Calculated properties

r2SCAN+rVV10 predicts that a-La0.73Y0.18Ba0.09O1.45 (remark: a learned potential made the glass; this method failed its lab check; its conductivities tend to be low) has a κ_AF at 100 K of 0.427 W/mK, a κ_AF at 150 K of 0.549 W/mK, a κ_AF at 200 K of 0.623 W/mK, a κ_AF at 250 K of 0.669 W/mK, a κ_AF at 400 K of 0.732 W/mK and a κ_AF at 500 K of 0.750 W/mK.
r2SCAN with HSE06's shift gives amorphous Hf54Al21Sc15Mg10 oxide (remark: a learned potential made the glass) a calculated Tauc optical gap of 5.490 eV and a refractive index at 633 nm of 2.002.
HSE gives amorphous aluminum silicon yttrium oxynitride (Si/(Al+Si+Y) = 0.37, Y/(Al+Si+Y) = 0.16, N/(N+O) = 0.05) (remark: a learned potential made the glass) a calculated band gap including tail states of 5.056 eV.
r2SCAN+rVV10 predicts that amorphous Zr58Hf42 oxide (remark: a learned potential made the glass; this method failed its lab check; its conductivities tend to be low) has a κ_AF at 100 K of 0.448 W/mK, a κ_AF at 150 K of 0.635 W/mK, a κ_AF at 200 K of 0.773 W/mK, a κ_AF at 250 K of 0.871 W/mK, a κ_AF at 400 K of 1.02 W/mK and a κ_AF at 500 K of 1.07 W/mK.
r2SCAN+rVV10 predicts that amorphous zirconium aluminum hafnium yttrium oxynitride (Al/(Zr+Al+Hf+Y) = 0.31, Hf/(Zr+Al+Hf+Y) = 0.11, Y/(Zr+Al+Hf+Y) = 0.11, N/(N+O) = 0.12) (remark: a learned potential made the glass) has a dielectric constant (electronic part) of 4.42 and a static dielectric constant of 19.9.
r2SCAN+rVV10 gives amorphous Ta54Y29Zr17 oxide (remark: a learned potential made the glass) a dens. of 7.04 g/cm3.
r2SCAN with HSE06's shift gives a-Si0.29Te0.39S0.32 (remark: a learned potential made the glass) a refractive index at 1550 nm of 2.429.
r2SCAN+rVV10 gives amorphous Ge26Se69Te5 (remark: a learned potential made the glass; this method failed its lab check; its conductivities tend to be low) a κ_AF at 600 K of 0.137 W/mK.
r2SCAN+rVV10 gives a-Si0.94Y0.06O1.97 (remark: a learned potential made the glass) a mass density ρ_m of 2.419 g/cm3, an E of 68.044 GPa, an average number of nearest neighbors per cation of 4.098, a mean bond distance of 1.672 Å and a formation energy of -3.003 eV atom⁻¹.
r2SCAN+rVV10 predicts that amorphous Al51Si29Ca20 oxide (remark: a learned potential made the glass; this method failed its lab check; its conductivities tend to be low) has a κ_AF(300 K) of 1.01 W/mK and a coefficient of thermal diffusivity at 300 K of 0.475 mm²/s.
r2SCAN+rVV10 gives amorphous In85Sn15 oxide (remark: a learned potential made the glass) a dens. of 6.94 g/cm3.
r2SCAN+rVV10 gives a-Al0.79Y0.21O1.5 (remark: a learned potential made the glass) a dens. of 3.64 g/cm3.
r2SCAN+rVV10 predicts that amorphous Si59H29C12 at 2.250 g/cm³ (remark: a learned potential made the glass; the alloy has partly unmixed; this method failed its lab check; its conductivities tend to be low) has a κ_AF at 100 K of 0.367 W/mK, a κ_AF at 150 K of 0.478 W/mK, a κ_AF at 200 K of 0.544 W/mK, a κ_AF at 250 K of 0.583 W/mK, a κ_AF at 400 K of 0.638 W/mK and a κ_AF at 500 K of 0.652 W/mK.
r2SCAN+rVV10 predicts that amorphous Sb27As17Te50Se6 (remark: a learned potential made the glass) has a dens. of 5.66 g/cm3.
r²SCAN gives a-Ge0.32Te0.24Se0.25S0.19 (remark: a learned potential made the glass) a static dielectric constant of 11.795.
r2SCAN+rVV10 gives a-Hf0.57Ti0.23Mg0.2O1.8 (remark: a learned potential made the glass; this method failed its lab check; its conductivities tend to be low) a κ_AF at 100 K of 0.397 W/mK, a κ_AF at 150 K of 0.569 W/mK, a κ_AF at 200 K of 0.701 W/mK, a κ_AF at 250 K of 0.799 W/mK, a κ_AF at 400 K of 0.958 W/mK and a κ_AF at 500 K of 1.01 W/mK.